Calculated properties

r2SCAN+D3(BJ) run on ordered In0.25Ga0.75Te0.5S0.5 (P3m1, #156) finished: me* = 0.18 m₀
GGA-PBEsol run on ordered MgInBr0.5Cl2.5 (I4/mmm, #139) finished: me* = 0.36 m₀
GGA-PBEsol run on ordered LiGaSe0.5S1.5 (C2, #5) finished: me* = 0.30 m₀
GGA-PBEsol run on BaTeWO6 (P3, #143) (remark: doubtful) finished: me* = 2.75 m₀
DFT-LDA run on InSbO3 (R3m, #160) finished: me* = 0.44 m₀
LAK run on ordered K0.5Na0.5SnBr3 (R3, #146) (remark: doubtful) finished: me* = 0.69 m₀
r²SCAN run on ordered SrSn0.5Si0.5O3 (P21, #4) finished: me* = 0.47 m₀
GGA-PBEsol run on Fr2TlIn3Cl6 (Amm2, #38) finished: me* = 0.52 m₀
r2SCAN+D4 run on AuAsS2 (Pm, #6) finished: me* = 0.30 m₀
GGA-PBEsol run on RbLi5O6 (Imm2, #44) (remark: doubtful) finished: me* = 1.02 m₀
vdW-DF2 run on Cs5RbCl2Br4 (C2/m, #12) finished: me* = 0.38 m₀
vdW-DF2 run on Li5InF8 (I-4m2) finished: me* = 0.79 m₀
DFT-LDA run on PbCdSSe (P3m1, #156) (remark: doubtful) finished: me* = 0.20 m₀
rVV10 run on InAl3P3Sb (P3m1) (remark: doubtful: the gap is so narrow that the bands may be inverted) finished: me* = 0.15 m₀
GGA-PBEsol run on Cd4ZnS3Se2 (Imm2) finished: me* = 0.09 m₀
GGA-PBEsol run on BaHfN2O8 (C2/m, #12) (remark: doubtful) finished: me* = 1.42 m₀
HSE06+D3(BJ) run on La2YF3Br6 (C2/m) finished: me* = 0.71 m₀
GGA-PBEsol run on ordered Na0.5Li0.5CaAs0.5P0.5 (Pmm2, #25), 1 + 1 superlattice (remark: doubtful) finished: me* = 0.55 m₀
HISS run on RbSnInBr2Cl4 (C2, #5) finished: me* = 0.92 m₀
GGA-PBEsol run on NaAlS2 (I-4m2, #119) finished: me* = 0.26 m₀
r²SCAN run on AgCuAl2S4 (I-42m, #121) finished: me* = 0.25 m₀
r²SCAN run on NaSnGaF6 (P312) finished: me* = 0.66 m₀
DFT-LDA run on ordered In0.2Ga0.4Al0.4N (Imm2, #44) finished: me* = 0.20 m₀
PBEsol+U run on BaZnOSe (P63mc, #186) finished: me* = 0.20 m₀